harmonic transition-state theory on RPBE//rev-vdW-DF2 predicts that the reaction BH3* → BH2* + H* on Ir(111) precovered with 7.8 Cl per nm² (1.03 nm² cell) (remark: the layer rearranges into a higher form than its reference, and a lower one may exist; an adsorbed state may be short-lived; the search may have missed a lower arrangement of the layer; the saddle is mainly another motion than the bond's breaking; further bonds break past the saddle) has a base-10 logarithm of the per-site reverse rate constant in s⁻¹ at 300 °C and unit coverages of 13.1. HSE06-D3(BJ)//r²SCAN+rVV10 gives the etch step *Ta + *OH + HF(g) + H2O(g) → *Ta-F + H2O(g) + H2O(g) (HF turning OH into H2O, with H2O as the proton's relay) on a-Ta₂O₅ (4.7 OH/nm²) (at a site with one Ta that starts bonded to O at 1.88, O at 1.89, O at 1.90, O at 1.91 and O at 2.05 Å, 1.27 nm² cell) (remark: one patch of a glass that a learned potential made; the saddle may be that of another motion; the surface is metastable, as it has a lower form) a computed HOMO–LUMO gap of the thin slab at the transition state, including surface states of 4.79 eV. rev-vdW-DF2 gives an ordered monolayer of the phosphonic acid C11H23O3P (R-PO(OH)2 → RPO3H* + ½ H2, R = undec-10-enyl) on bare (100)-oriented copper surface (5.26 molecules per nm², 2 per cell) (remark: not checked against measurements; a proton has passed between the heads, so the equation gives their average form) a reaction energy per molecule relative to the uncoated surface and gas-phase molecules (negative = favorable) of -2.47 eV and an areal reaction energy ΔE/A (uncoated surface and gas as reference, ΔE < 0 favorable) of -13.0 eV/nm². harmonic transition-state theory on rev-vdW-DF2 predicts that the reaction CH3CH2I* → CH3CHI* + H* on Rh(111) precovered with 1.9 (Cp) per nm² (1.57 nm² cell) (remark: this method missed its lab check on clean surfaces' barriers; any barrier to entering the layer is left out; only an estimate, as no saddle converged; may be too fast, as any rise to the separated fragments isn't counted; a reactant or product has no intact minimum; further bonds break past the saddle) has a common logarithm of the reaction probability per surface collision from the gas phase at 300 °C, layer blocking not included of 0.0.